Calculated properties

crystal & system & functional & remark & depth of the impinging particle after 1 fs of simulation time [Å] & depth of the impinging particle after 6 fs of simulation time [Å] & depth of the impinging particle after 11 fs of simulation time [Å] & depth of the impinging particle after 16.1 fs of simulation time [Å] & depth of the impinging particle after 21.3 fs of simulation time [Å] & depth of the impinging particle after 26.9 fs of simulation time [Å] \\
\hline
bare silicon (100) with p(2×2) dimer buckling & one impact of a neutral 35 eV Ar atom, perpendicular incidence, impact site 0.1 Å from the centre of the largest hollow among the top atoms, path missing Si (1.4 Å below the top) by 2.00 Å and Si (2.7 Å below the top) by 0.10 Å, slab temperature 0 K, depth origin at the host's highest atom, increasing downward & r2SCAN molecular dynamics & the slab is thin for this impact; one trajectory, not a mean & -2.17 & -1.52 & -0.87 & -0.22 & 0.43 & 1.07 \\